Calculated properties

[r2SCAN] low-density amorphous InGaZnO₄ (5.53 g/cm³), O atom (bonded to 1 In, 1 Ga and 1 Zn; 2.67 Å from the defect) at an O vacancy (charge 0; the missing O was bonded to 1 In, 1 Ga and 2 Zn; nearest metals Ga at 1.6 Å, Zn at 1.8 Å, In at 2.2 Å, Zn at 2.6 Å and Ga at 3.5 Å) (remark: not checked against measurements; a learned potential made the glass; with the core hole its sign may differ): O 1s XPS binding energy shift (initial-state approximation) referenced to the mean of all O sites in the defect-free film = -0.07 eV, initial-state oxygen 1s core-electron binding energy minus that of the same atom without the defect = 0.17 eV
[r2SCAN+rVV10] P42/nmc-phase Hf₀.₅Zr₀.₅O₂ with 3.12% Al and 3.12% Sc cation substitution, compensated by vacancies on 1.56% of the O sites, relaxed lattice parameters and positions (zero stress), one Hf₁₅Zr₁₅AlScO₆₃ SQS, no configurational averaging (remark: this method missed its lab check; the tetragonal cell is distorted, and is tetragonal only on average): mean static relative permittivity at constant strain = 37.1, lowest principal static κ at fixed strain = 19.7, median principal value of the static relative permittivity tensor, constant strain = 38.9, largest eigenvalue of the static dielectric tensor at fixed strain = 52.8
[r2SCAN] Ag (space group Fm3̄m), substitutional Pt impurity: Ω_rel (supercell size: 216 sites) = -3.0 Å3, d_min(defect–Ag) = 2.88 Å, Bader charge of the Pt defect atom = -0.53 e
[RPBE//rev-vdW-DF2] reaction Rh(MeCp)(chd)* → Rh(cyclo[C(CH2)CHCHCHCH])(chd)* + H* on Rh(211), chd: 1,3-cyclohexadiene (remark: this method puts whole depositions too far uphill; a bond is so stretched that an adsorbate may be little more than its pieces): reaction energy for separately adsorbed reactants and products = -1.53 eV
[HSE06-D3//r2SCAN+rVV10] Si₂H₆ on clean anatase TiO₂(101), non-dissociative adsorption, θ = 0.86 nm⁻² (remark: not checked against measurements; at best metastable, as a reacted form is lower in r2SCAN+rVV10): ΔE_ads (negative means binding) = -0.73 eV
[r2SCAN+rVV10] amorphous SiO2 with 4.1 OH per nm², etch step (*O)Si(OH)3 + H2O(g) + H2O(g) → *OH + H2O(g) + Si(OH)4(g) (H2O breaking the last Si-O back bond, with a second H2O as the proton's relay; once the site has reacted with 2 H2O), at the Si that starts bonded to O at 1.61, O at 1.61, O at 1.63 and O at 1.65 Å, whose 1.63 Å bond breaks, 1.45 nm² cell (remark: one patch of a glass that a learned potential made; one site of one small amorphous model; the surface is metastable, as it has a lower form): pre-reaction highest occupied energy level of the slab with respect to vacuum = -8.03 eV, energy of the lowest unoccupied state of the initial slab, referenced to vacuum = -1.81 eV, change in outward dipole moment per cell from the initial surface to the transition state = 0.06 e Å
[rev-vdW-DF2] one Sc dopant at a first-layer Ru lattice site of the Ru(0001) slab: z(Sc) − z(top atoms of clean surface) = 0.52 Å, Sc offset from the lattice site = 0.52 Å, nearest-neighbor Sc–Ru distance = 2.82 Å, partial charge on Sc from Bader analysis = 1.39 e, largest atomic displacement in the host lattice = 0.06 Å
[scalar-relativistic Hartree-Fock] isolated neutral Co–Sn atom pair, state: lowest found, energy reference: free atoms (remark: not checked against measurements): pair potential V(r) at r = 1.3 Å = 45.44 eV, pair potential V(r) at r = 1.4 Å = 30.05 eV, pair potential V(r) at r = 1.5 Å = 20.23 eV, pair potential V(r) at r = 1.6 Å = 13.83 eV, pair potential V(r) at r = 1.8 Å = 6.322 eV, pair potential V(r) at r = 2 Å = 2.500 eV
[one-shot HSE06 on r2SCAN+rVV10 orbitals and geometries] isolated slab of 7 cation layers cleaved from bulk α-Al₂O₃ (corundum, R3̄c) along the (0001) plane, Miller indices refer to a 4.8 × 4.8 × 13.0 Å cell, 2×2 supercell, clean surfaces (remark: not checked against measurements; the k-mesh can miss a band edge): electron affinity measured from the bulk E_C to the mean of the two surface vacuum levels = -0.56 eV
[r2SCAN+rVV10//rev-vdW-DF2] Al–Cl scission reaction Al(C5H7O2)Cl₂* → Al(C5H7O2)Cl* + Cl* (C5H7O2 = acac) on Al/Ni-terminated NiAl(110), acac: acetylacetonate (remark: the same calculation in rev-vdW-DF2 missed its lab check): activation barrier relative to the adsorbed reactant = 0.03 eV, energy of the activated complex relative to the reactant in the gas phase = -1.11 eV
[r2SCAN on r2SCAN+rVV10 geometries] bare Si(100), with buckled dimers (p(2×2)), C atom (bonded to H, 2 C and Co; one of 4 alike) of intact adsorbed CoCp(CO)2, coverage 0.85 per nm² (remark: partly dissociated, with a bond stretched by over 18%; less sure, as electrons probably drifted into a level that the hole pulls down): Bader atomic charge q(C) in the core-hole final state, hole charge counted = -1.13 e, extra electrons in the adsorbate's Bader volumes with the core hole relative to the ground state (overestimate of charge transfer) = 0.40
[rev-vdW-DF2] dissociation of adsorbed SiHOC(CH₃)(CHC(CH₃)(O)) into acac* and SiH* on Ir(111), acac: acetylacetonate (remark: this method missed its lab check): activation barrier relative to the adsorbed reactant = 0.63 eV